crystal	space group	theory	calculated density [g/cm³]	energy above the convex hull of competing phases [meV atom⁻¹]	cohesive energy per atom [eV atom⁻¹]
BaCo2Ge2O7	Pnma, no. 62	DFT (r2SCAN)	4.99	76	5.09
K2(OH)Br	P21/m, no. 11	r2SCAN+rVV10	2.62	5	3.38